Computed values

When NbCo [Pnma, No. 62] is calculated with MS-PBEl (remark: doubtful: it includes the strain energy of another functional's geometry), the E − E(Pmma) is 0.240 meV/atom.
We ran r²SCAN-L on TaRh [P21/m] (remark: doubtful: it includes the strain energy of another functional's geometry) and found that its E − E(Pmma) is 1.09 meV/atom.
When MoPd [Pm-3m, No. 221] is calculated with MEAM (force field), the E − E(Pmma) is 3.45 meV/atom.
When TiPt [R-3m, No. 166] is calculated with LAK (remark: doubtful: it includes the strain energy of another functional's geometry), the E − E(Pmma) is 397.9 meV/atom.
When MoCu [R-3m, No. 166] is calculated with PET-OMAD-S (machine-learned potential), the E − E(Pmma) is 98.05 meV/atom.